Calculations on gaseous CuH(acac) (name: (acetylacetonato)hydridocopper) with ωB97X-D3(BJ) yield a distance from central Cu to ligand H of 1.499 Å, a shortest center-to-ligand Cu-O distance of 1.893 Å, a longest Cu–O distance from the central atom to a ligand of 1.929 Å, a minimum H-Cu-O angle of 101 °, a max. bond angle H-Cu-O of 162 ° and a ∠O–Cu–O of 97 °.
Calculations on gaseous CuH(acac)⁻ (singlet, anion of: (acetylacetonato)hydridocopper) with ωB97X-D3(BJ) yield a distance from central Cu to ligand H of 1.536 Å, a shortest center-to-ligand Cu-O distance of 2.009 Å, a longest Cu–O distance from the central atom to a ligand of 2.325 Å, a minimum H-Cu-O angle of 121 °, a max. bond angle H-Cu-O of 155 ° and a ∠O–Cu–O of 84 °.